First-principles data

formula & space group & case & functional & order–disorder Tc (MLIP cluster expansion) [K] & cluster-expansion antisite content at 1000 K based on a machine-learning force field [%] & cluster-expansion ordering energy based on a machine-learned interatomic potential [meV per atom] \\
\hline
V6Mo5Rh & Immm & pair: Mo V & PET-OMATPES, in a cluster expansion on structures that the potential relaxed and DFT didn't & 1150 & 16.9 & 64 \\